First-principles data

Task: estimate the RPBE + transition-state theory with r2SCAN vibrations result for WSi2 in I4/mmm (W-rich by 0.2 at.%) (remark: the same calculation in r2SCAN missed its lab check on diffusion in compounds; may not be converged with the cell's size; a lower path may exist).
Answer: Arrhenius activation energy of the c-axis mass-transport diffusion coefficient of Si (not the tracer coefficient) at 300 °C 1.64 eV, log₁₀ of the c-axis Si diffusivity for net mass transport (not the tracer diffusivity) in cm²/s at 100 °C -24.4, log₁₀ of the c-axis Si diffusivity for net mass transport (not the tracer diffusivity) in cm²/s at 300 °C -16.7 and log₁₀ of the c-axis Si diffusivity for net mass transport (not the tracer diffusivity) in cm²/s at 400 °C -14.5